Q: What does PBE give for Sr at the K position in phase III potassium nitrate (1 in 7)?
A: The substitution energy E$_{sub}$ is -0.90 eV.

Task: estimate the PET-OMat-S (machine-learned potential) result for Mg at the Ni position (6-fold site) in trinickel tetrasulfide (space group I4$_{1}$/amd) (1 in 12).
Answer: substitution energy E$_{sub}$ -0.51 eV

Task: estimate the PET-OMat-S+D3(BJ) (machine-learned potential) result for S at the Se position (site 3 of 4) in W$_{3}$MoSe$_{8}$ (space group Pmm2) (1 in 16).
Answer: substitution energy E$_{sub}$ -0.58 eV

Task: estimate the SevenNet-0+D3(BJ) (machine-learned potential) result for S substituting for P in In3PAs2 (space group Pmm2) (1 in 4).
Answer: substitution energy E$_{sub}$ -0.64 eV

Q: What does r2SCAN+rVV10 give for Mo at the W position (next to 6 Se) in W$_{2}$Se$_{3}$Te (space group P3m1) (1 in 8) (remark: doubtful: it includes the strain energy of another functional's geometry)?
A: The substitution energy E$_{sub}$ is -0.48 eV.

Q: What does PBEsol give for substitutional Pd in copper (1 in 27) (remark: doubtful: it includes the strain energy of another functional's geometry)?
A: The substitution energy E$_{sub}$ is -0.44 eV.

Task: estimate the PET-OMat-S+D3(BJ) (machine-learned potential) result for Sn at the As position in Ta$_{2}$Nb$_{2}$AsP$_{3}$ (space group C2) (1 in 4).
Answer: substitution energy E$_{sub}$ 2.69 eV

Task: estimate the PBE+D3(BJ) result for vanadium at the W position in NbWSe$_{4}$ (space group P-6m2) (1 in 4).
Answer: substitution energy E$_{sub}$ -0.22 eV